{"compound": "tungsten vanadium oxide WVO₄", "space_group": "Cmmm", "system": "(001) biaxial strain, ε = +1%", "method": "PBE", "volume [Å³ per atom]": 10.7}
{"compound": "tantalum vanadium molybdenum silicide TaVMoSi₆", "space_group": "P2", "method": "PW91", "theoretical band gap [eV]": 0.00}
{"compound": "Li4AgInSi2", "space_group": "R-3m", "method": "TPSS", "remark": "doubtful: it includes the strain energy of another functional's geometry", "formation energy [eV per atom]": -0.11}
{"compound": "intermetallic PtNi₅", "space_group": "C2/m", "method": "MACE-MPA-0 (machine-learned potential)", "lowest optical phonon at the zone centre (negative if imaginary) [cm⁻¹]": 111.8}
{"compound": "WTiS₂Se₂", "space_group": "P3m1", "method": "SCAN", "remark": "doubtful", "density of states within about 0.2 eV of the Fermi level [states/eV per atom]": 0.138}
{"compound": "FeSeS", "space_group": "Pmn2₁", "system": "(100) biaxial strain, ε = -2.4%", "method": "PBEsol", "lattice constant a [Å]": 3.503, "lattice constant b [Å]": 4.455, "lattice constant c [Å]": 5.396, "density [g/cm³]": 6.580, "mean distance to the nearest neighbour [Å]": 2.204, "shortest distance from S to its first shell of neighbours [Å]": 2.171}
{"compound": "intermetallic NiPt", "space_group": "I4₁/amd", "method": "EAM (force field)", "volume [Å³ per atom]": 12.6}
{"compound": "lanthanum iron aluminum oxide LaFeAl₂O₆", "space_group": "Fm3̄m", "method": "WC", "remark": "not the ground state", "largest spin moment on one atom [μB]": 3.835}